Calculated properties

Pt1 Sn1 Te1 in P213 was studied in r²SCAN, where its bulk modulus equals 107 GPa.